half-Heusler HoAuPb
functional: vdW-DF3-opt2
density: 12.26 g/cm³
energy above competing phases: -3 meV/atom
states at Fermi level: 0.07 per eV per atom

(NH₄)₂MoCl₆ in #139
functional: r2SCAN+rVV10
density: 2.43 g/cm³
energy above competing phases: -33 meV/atom
cohesive energy: 3.35 eV/atom

MgPtAu₄ in #38
functional: r²SCAN
density: 16.53 g/cm³
cohesive energy: 3.81 eV/atom
states at Fermi level: 0.26 per eV per atom

NaH2BS3O12 in P1
functional: r2SCAN+rVV10
density: 2.46 g/cm³
energy above competing phases: 19 meV/atom
cohesive energy: 4.50 eV/atom

NaCu₃Te₂ in #166
functional: r²SCAN
density: 6.29 g/cm³
energy above competing phases: 59 meV/atom
cohesive energy: 3.17 eV/atom

Hf₃BN in #63
functional: r²SCAN
density: 13.00 g/cm³
energy above competing phases: 66 meV/atom
cohesive energy: 7.15 eV/atom
states at Fermi level: 0.51 per eV per atom

Ho₅In₃ in #97
functional: r²SCAN
density: 8.67 g/cm³
energy above competing phases: 42 meV/atom
states at Fermi level: 0.76 per eV per atom

AlV(OH)₆ in #1
functional: PBEsol
density: 3.12 g/cm³
states at Fermi level: 0.30 per eV per atom

RaAg₄Sn₂Sb₂ in #139
functional: r2SCAN+rVV10
density: 8.32 g/cm³
cohesive energy: 3.18 eV/atom
states at Fermi level: 0.471 per eV per atom

ZnSc₂Te₄ spinel
functional: r2SCAN+rVV10
density: 5.34 g/cm³
energy above competing phases: 18 meV/atom
cohesive energy: 4.04 eV/atom

Na2CoO3 in Cc
functional: r²SCAN
density: 3.03 g/cm³
energy above competing phases: 57 meV/atom
cohesive energy: 3.98 eV/atom

MoPO₄ in #38
functional: PBE
density: 4.69 g/cm³
energy above competing phases: 119 meV/atom
cohesive energy: 5.57 eV/atom

V₂NiB₂ in #71
functional: r²SCAN
density: 6.53 g/cm³
energy above competing phases: 68 meV/atom
cohesive energy: 5.95 eV/atom
states at Fermi level: 0.54 per eV per atom

Bi₂MgTe₄ in #166
functional: r2SCAN+rVV10
density: 6.94 g/cm³
energy above competing phases: 9 meV/atom
cohesive energy: 2.89 eV/atom

Ni3SnN in Pm-3m
functional: r2SCAN+rVV10
density: 8.96 g/cm³
cohesive energy: 4.65 eV/atom
states at Fermi level: 0.714 per eV per atom

arsenopyrite-type rhodium diantimonide, non-spin-polarized
functional: r2SCAN+rVV10
density: 8.75 g/cm³
cohesive energy: 4.32 eV/atom
expt.: RhSb2 (P21/c): density 8.89 g/cm³ (X-ray)

MgIn₂Zr₂S₈ in #44
functional: r²SCAN
density: 3.77 g/cm³
cohesive energy: 4.54 eV/atom

Rb₈Fe₂Au₇As₂ in #139
functional: r²SCAN
density: 6.52 g/cm³
energy above competing phases: 94 meV/atom
cohesive energy: 2.69 eV/atom
states at Fermi level: 0.10 per eV per atom

Cs₃TlBr₄ in #141
functional: r2SCAN+rVV10
density: 5.23 g/cm³
energy above competing phases: 15 meV/atom
cohesive energy: 3.09 eV/atom

Hf₂Mo₃Re in #194
functional: r²SCAN
density: 12.97 g/cm³
cohesive energy: 6.43 eV/atom
states at Fermi level: 0.49 per eV per atom

OsO2F in C2221
functional: r2SCAN+rVV10
density: 8.97 g/cm³
cohesive energy: 5.15 eV/atom
states at Fermi level: 0.109 per eV per atom

LiCo₂TeO₆ in #43
functional: r2SCAN+U
density: 5.42 g/cm³

AgCd in #198, non-spin-polarized
functional: r²SCAN
density: 9.48 g/cm³
cohesive energy: 1.99 eV/atom
states at Fermi level: 0.29 per eV per atom

MgFe3O5 in Cmcm
functional: r2SCAN+U
density: 5.03 g/cm³

Zr3MnN in Cmcm, no spin
functional: r2SCAN+rVV10
density: 7.10 g/cm³
cohesive energy: 6.01 eV/atom
states at Fermi level: 0.75 per eV per atom

Cd₃AsSe₄Br in #186
functional: r2SCAN+D4
density: 5.39 g/cm³
energy above competing phases: 25 meV/atom

SnS₂ (tin disulfide) in #122
functional: r2SCAN+rVV10
density: 3.74 g/cm³
cohesive energy: 3.59 eV/atom
expt.: SnS2 (P-3m1): cohesive energy 3.49 eV per atom (heats of formation); SnS2 (α): density 4.5 g/cm³

zirconium carbosulfide MAX phase
functional: r²SCAN
density: 6.06 g/cm³
energy above competing phases: -55 meV/atom
cohesive energy: 7.04 eV/atom
states at Fermi level: 0.18 per eV per atom
expt.: density 6.2 g/cm³

Li₂BaMgN₂ in #115
functional: r²SCAN
density: 3.68 g/cm³
cohesive energy: 3.33 eV/atom

CsLiS in #64
functional: r2SCAN+rVV10
density: 3.40 g/cm³
energy above competing phases: 13 meV/atom
cohesive energy: 3.23 eV/atom

BaH2B2O3 in P31m
functional: PBE
density: 4.24 g/cm³
energy above competing phases: 17 meV/atom
cohesive energy: 5.43 eV/atom

YWO₃N in #9
functional: r2SCAN+rVV10
density: 7.49 g/cm³
energy above competing phases: 57 meV/atom
cohesive energy: 6.95 eV/atom